{"formula": "Mo₂Ru", "sg": "P4/mmm", "xc": "HSE06", "density of states within about 0.2 eV of the Fermi level [states/eV per atom]": 0.923}
{"formula": "ordered Ga₀.₇₅Al₀.₂₅As₀.₇₅Sb₀.₂₅", "sg": "R3m", "xc": "PBEsol", "shear modulus (Hill average) [GPa]": 36.25, "Young's modulus (Hill average) [GPa]": 91.43, "elastic constant C11 [GPa]": 117.0, "elastic constant C12 [GPa]": 41.74, "elastic constant C13 [GPa]": 32.07, "elastic constant C33 [GPa]": 128.3}
{"formula": "CoAgTe₄", "sg": "P2/m", "case": "at 1.5 GPa", "xc": "SevenNet-l3i5 (machine-learned potential)", "remark": "without LO-TO splitting", "top optical phonon [cm-1]": 232}
{"formula": "SrFe2O6", "sg": "P-31m", "case": "on the lattice of SrRu2O6", "xc": "HSE06", "calculated band gap [eV]": 1.30}
{"formula": "Ag₂ScBO₄", "sg": "I-4", "case": "+1.2% shear strain between [100] and [001]", "xc": "CAM-B3LYP", "calculated smallest direct gap [eV]": 6.147}
{"formula": "Ta2NbAsP2", "sg": "Cc", "xc": "GAM", "energy of formation [eV/atom]": -0.49}
{"formula": "LiSrCuCl₃F₃", "sg": "P1", "xc": "r2SCAN", "remark": "not the ground state", "density [g/cm³]": 3.414, "mean distance to the nearest neighbour [Å]": 2.126, "lattice constant a [Å]": 5.546, "lattice constant b [Å]": 5.592, "lattice constant c [Å]": 5.723, "mean distance from F to its 2 nearest neighbours [Å]": 2.009}
{"formula": "Au₂AgNiIn₂", "sg": "C2", "case": "+3% biaxial strain in the (010) plane, other dimensions held", "xc": "PET-OMat-S (machine-learned potential)", "remark": "without LO-TO splitting", "top optical phonon [cm-1]": 176}